Computed values

Task: estimate the r2SCAN+rVV10 result for PH₃ on fluorinated monoclinic HfO₂(1̄11) with 18.3 F/nm² (adsorbed as the whole molecule, 0.76 per square nanometre) (remark: the surface is metastable, as it has a lower form; a bond of the surface opens).
Answer: shortest bond from adsorbate P to surface Hf 2.94 Å and largest change in P-H bond length on adsorption -0.013 Å